Simulation summary

Task: estimate the DFT-r2SCAN result for PdTa (space group P4/nmm, No. 129) (for T = 300 K).
Answer: cubic anharmonic force as a percentage of the harmonic force at classical thermal displacements 12, 4ph percentage of the scattering rate of heat-carrying modes 9 and off-diagonal contribution to lattice thermal conductivity in percent 1

Q: What does DFT-r2SCAN give for Cr3Mg2S8Sc (space group R-3m, No. 166) (for T = 300 K)?
A: The cubic anharmonic force as a percentage of the harmonic force at classical thermal displacements is 16, the 4ph percentage of the scattering rate of heat-carrying modes is 5 and the off-diagonal contribution to lattice thermal conductivity in percent is 2.

Q: What does DFT-r2SCAN give for NdVO4 (space group I41/amd) (at 600 K)?
A: The cubic anharmonic force as a percentage of the harmonic force at classical thermal displacements is 20, the 4ph percentage of the scattering rate of heat-carrying modes is 13 and the off-diagonal contribution to lattice thermal conductivity in percent is 9.

Task: estimate the DFT-r2SCAN result for distrontium rhodate (space group I4_1/acd, No. 142) (for T = 300 K).
Answer: cubic anharmonic force as a percentage of the harmonic force at classical thermal displacements 18, 4ph percentage of the scattering rate of heat-carrying modes 15 and off-diagonal contribution to lattice thermal conductivity in percent 13

Q: What does DFT-r2SCAN give for Cr4CuS8Zn (space group F-43m, No. 216) (for T = 300 K)?
A: The cubic anharmonic force as a percentage of the harmonic force at classical thermal displacements is 17, the 4ph percentage of the scattering rate of heat-carrying modes is 5 and the off-diagonal contribution to lattice thermal conductivity in percent is 1.

Task: estimate the DFT-r2SCAN result for IO6PbRb (space group P6_322, No. 182) (for T = 600 K).
Answer: cubic anharmonic force as a percentage of the harmonic force at classical thermal displacements 20, 4ph percentage of the scattering rate of heat-carrying modes 19 and off-diagonal contribution to lattice thermal conductivity in percent 17

Q: What does DFT-r2SCAN give for MgSi23 (space group Pm-3n, No. 223) (for T = 300 K)?
A: The cubic anharmonic force as a percentage of the harmonic force at classical thermal displacements is 17, the 4ph percentage of the scattering rate of heat-carrying modes is 17 and the off-diagonal contribution to lattice thermal conductivity in percent is 6.

Task: estimate the r²SCAN+rVV10 result for In3Se4 (space group R-3m, No. 166) (for T = 300 K).
Answer: cubic anharmonic force as a percentage of the harmonic force at classical thermal displacements 22, 4ph percentage of the scattering rate of heat-carrying modes 20 and off-diagonal contribution to lattice thermal conductivity in percent 14

Task: estimate the DFT-r2SCAN result for CdSiAsP (space group I212121) (at 600 K).
Answer: cubic anharmonic force as a percentage of the harmonic force at classical thermal displacements 24, 4ph percentage of the scattering rate of heat-carrying modes 19 and off-diagonal contribution to lattice thermal conductivity in percent 3

Q: What does r²SCAN+rVV10 give for As2Pd3S8 (space group P-3m1, No. 164) (for T = 300 K)?
A: The cubic anharmonic force as a percentage of the harmonic force at classical thermal displacements is 18, the 4ph percentage of the scattering rate of heat-carrying modes is 9 and the off-diagonal contribution to lattice thermal conductivity in percent is 3.

Q: What does DFT-r2SCAN give for ordered BeSn0.5Si0.5P2 (space group I-4, No. 82) (for T = 600 K)?
A: The cubic anharmonic force as a percentage of the harmonic force at classical thermal displacements is 21, the 4ph percentage of the scattering rate of heat-carrying modes is 10 and the off-diagonal contribution to lattice thermal conductivity in percent is 1.

Task: estimate the r²SCAN+U result for MgNiO4Pd (space group Imma, No. 74) (for T = 300 K).
Answer: cubic anharmonic force as a percentage of the harmonic force at classical thermal displacements 15, 4ph percentage of the scattering rate of heat-carrying modes 3 and off-diagonal contribution to lattice thermal conductivity in percent 1